Q: What does r2SCAN give for AuPtRhTi [Pmmm, orthorhombic]?
A: The mean magnitude of the group velocity on the Fermi surface is 2.774 10⁵ m/s.

Task: estimate the HISS result for Pt3La [Pm-3m, cubic] (at the lattice parameters of LaSn3) (remark: doubtful).
Answer: mean magnitude of the group velocity on the Fermi surface 7.416 10⁵ m/s

Task: estimate the WC result for AgYLaCa [P4mm, tetragonal] (remark: doubtful).
Answer: mean magnitude of the group velocity on the Fermi surface 2.599 10⁵ m/s

Q: What does LDA give for RhMnHf2 [P4/mmm, tetragonal] (remark: doubtful)?
A: The mean magnitude of the group velocity on the Fermi surface is 3.290 10⁵ m/s.

Task: estimate the BEEF-vdW result for L12 Pt3Cr (-0.75% equibiaxial strain in (001)) (remark: doubtful).
Answer: mean magnitude of the group velocity on the Fermi surface 2.762 10⁵ m/s

Q: What does WC give for BaMg [Fd-3m] (remark: doubtful)?
A: The mean magnitude of the group velocity on the Fermi surface is 3.468 10⁵ m/s.

Q: What does LDA give for CV2 [P-3m1, trigonal] (remark: doubtful)?
A: The mean magnitude of the group velocity on the Fermi surface is 2.106 10⁵ m/s.

Task: estimate the HSEsol result for Ag3Pt [Pm-3m, cubic] (uniaxial [111] strain of +3%) (remark: doubtful).
Answer: mean magnitude of the group velocity on the Fermi surface 10.92 10⁵ m/s